Computed values

At the r2SCAN+rVV10 level, Cs2AuF (Cmcm) shows a ΔHf of -1.6 eV per atom.
According to r2SCAN+U, MgCrF6 (R-3) has a ΔHf of -3.1 eV per atom.
According to r2SCAN, intermetallic Ca3Rh2Cd4 (No. 189) has a ΔHf of -0.3 eV per atom.
At the r2SCAN+rVV10 level, the cesium yttrium iodide CsYI3 (No. 194) shows a ΔHf of -1.6 eV per atom.
According to HSE06, lead(II) oxide (PbO) (No. 139) has a ΔHf of -1.0 eV per atom. In experiments on PbO (β (yellow)), the formation enthalpy is -51.94 kcal/mol (298 K).
According to PBE, intermetallic Mo3Rh (No. 223) has a ΔHf of 0.0 eV per atom.
At the r2SCAN level, intermetallic Li3Tl2 (No. 139) shows a ΔHf of -0.3 eV per atom.
At the r2SCAN level, NbAsP (No. 12) shows a ΔHf of -0.7 eV per atom.
According to HSE06, the lithium lanthanum oxide Li3LaO3 (No. 194) has a ΔHf of -2.2 eV per atom.
At the HSE06 level, the lithium zinc gallium oxide LiZn2GaO4 (No. 121) shows a ΔHf of -1.8 eV per atom.
At the r2SCAN level, BaMg (Pm-3m) shows a ΔHf of -0.1 eV per atom.
According to r2SCAN, LaThPd2Si6 (P4mm) has a ΔHf of -0.7 eV per atom.